PtCaSi in Pnma, r2SCAN-relaxed structure, b < a < c by PBEsol → ballistic conductance per unit area across the (001) plane 0.426 ×10¹⁵ S/m², ballistic conductance per unit area across the (100) plane 0.381 ×10¹⁵ S/m², ballistic conductance per unit area across the (010) plane 0.547 ×10¹⁵ S/m², ballistic conductance per unit area across the (110) plane 0.508 ×10¹⁵ S/m², ballistic conductance per unit area across the (101) plane 0.432 ×10¹⁵ S/m², ballistic conductance per unit area across the (011) plane 0.535 ×10¹⁵ S/m²
AlY2Ge3 in Pnma, r2SCAN-relaxed structure, b < a < c by LAK → ballistic conductance per unit area across the (001) plane 0.178 ×10¹⁵ S/m², ballistic conductance per unit area across the (100) plane 0.375 ×10¹⁵ S/m², ballistic conductance per unit area across the (010) plane 0.190 ×10¹⁵ S/m², ballistic conductance per unit area across the (110) plane 0.276 ×10¹⁵ S/m², ballistic conductance per unit area across the (101) plane 0.358 ×10¹⁵ S/m², ballistic conductance per unit area across the (011) plane 0.189 ×10¹⁵ S/m²
B2 rhodium aluminide in Pm-3m by PBEsol (remark: not checked against measurements) → ballistic conductance per unit area across the (001) plane 0.481 ×10¹⁵ S/m², ballistic conductance per unit area across the (110) plane 0.423 ×10¹⁵ S/m², ballistic conductance per unit area across the (111) plane 0.430 ×10¹⁵ S/m², orientation-averaged ballistic conductance per unit area 0.443 ×10¹⁵ S/m²
LuOs2 in P63/mmc, r2SCAN structure by r²SCAN → ballistic conductance per unit area across the (0001) plane 0.926 ×10¹⁵ S/m², ballistic conductance per unit area across the (10-10) plane 0.513 ×10¹⁵ S/m², ballistic conductance per unit area across the (11-20) plane 0.523 ×10¹⁵ S/m², ballistic conductance per unit area across the (10-11) plane 0.682 ×10¹⁵ S/m²
LuRu3B2 in P6/mmm by PBEsol (remark: not checked against measurements; the lattice has imaginary phonons at 295 K in one or more functionals) → ballistic conductance per unit area across the (0001) plane 0.777 ×10¹⁵ S/m², ballistic conductance per unit area across the (10-10) plane 0.577 ×10¹⁵ S/m², ballistic conductance per unit area across the (11-20) plane 0.576 ×10¹⁵ S/m², ballistic conductance per unit area across the (10-11) plane 0.743 ×10¹⁵ S/m², orientation-averaged ballistic conductance per unit area 0.669 ×10¹⁵ S/m²
YAuGe in P63mc, r2SCAN structure by r²SCAN + spin-orbit coupling → ballistic conductance per unit area across the (0001) plane 0.0347 ×10¹⁵ S/m², ballistic conductance per unit area across the (10-10) plane 0.0597 ×10¹⁵ S/m², ballistic conductance per unit area across the (11-20) plane 0.0599 ×10¹⁵ S/m², ballistic conductance per unit area across the (10-11) plane 0.0557 ×10¹⁵ S/m²
Ti2P in P-62m, r2SCAN structure by r²SCAN → ballistic conductance per unit area across the (0001) plane 0.339 ×10¹⁵ S/m², ballistic conductance per unit area across the (10-10) plane 0.372 ×10¹⁵ S/m², ballistic conductance per unit area across the (11-20) plane 0.370 ×10¹⁵ S/m², ballistic conductance per unit area across the (10-11) plane 0.354 ×10¹⁵ S/m²
Mo2N in I41/amd by RPBE (remark: not checked against measurements; the lattice has imaginary phonons at 295 K in one or more functionals) → ballistic conductance per unit area across the (001) plane 0.878 ×10¹⁵ S/m², ballistic conductance per unit area across the (100) plane 0.952 ×10¹⁵ S/m², ballistic conductance per unit area across the (110) plane 0.946 ×10¹⁵ S/m², ballistic conductance per unit area across the (101) plane 0.947 ×10¹⁵ S/m², ballistic conductance per unit area across the (111) plane 0.949 ×10¹⁵ S/m², orientation-averaged ballistic conductance per unit area 0.939 ×10¹⁵ S/m²
Hf3Si2 in P4/mbm, geometry optimized at the r²SCAN level by r²SCAN → ballistic conductance per unit area across the (001) plane 0.589 ×10¹⁵ S/m², ballistic conductance per unit area across the (100) plane 0.467 ×10¹⁵ S/m², ballistic conductance per unit area across the (110) plane 0.451 ×10¹⁵ S/m², ballistic conductance per unit area across the (101) plane 0.564 ×10¹⁵ S/m², ballistic conductance per unit area across the (111) plane 0.550 ×10¹⁵ S/m²
Lu2Pd2In in P4/mbm, r2SCAN structure by r²SCAN → ballistic conductance per unit area across the (001) plane 0.406 ×10¹⁵ S/m², ballistic conductance per unit area across the (100) plane 0.331 ×10¹⁵ S/m², ballistic conductance per unit area across the (110) plane 0.314 ×10¹⁵ S/m², ballistic conductance per unit area across the (101) plane 0.431 ×10¹⁵ S/m², ballistic conductance per unit area across the (111) plane 0.427 ×10¹⁵ S/m²
Pd2BaSb2 in P4/nmm, geometry optimized at the r²SCAN level by r²SCAN → ballistic conductance per unit area across the (001) plane 0.171 ×10¹⁵ S/m², ballistic conductance per unit area across the (100) plane 0.517 ×10¹⁵ S/m², ballistic conductance per unit area across the (110) plane 0.517 ×10¹⁵ S/m², ballistic conductance per unit area across the (101) plane 0.482 ×10¹⁵ S/m², ballistic conductance per unit area across the (111) plane 0.496 ×10¹⁵ S/m²
CoSn-type PbRh by PBEsol (remark: not checked against measurements; the lattice has imaginary phonons at 295 K in one or more functionals) → ballistic conductance per unit area across the (0001) plane 0.858 ×10¹⁵ S/m², ballistic conductance per unit area across the (10-10) plane 0.242 ×10¹⁵ S/m², ballistic conductance per unit area across the (11-20) plane 0.247 ×10¹⁵ S/m², ballistic conductance per unit area across the (10-11) plane 0.649 ×10¹⁵ S/m², orientation-averaged ballistic conductance per unit area 0.491 ×10¹⁵ S/m²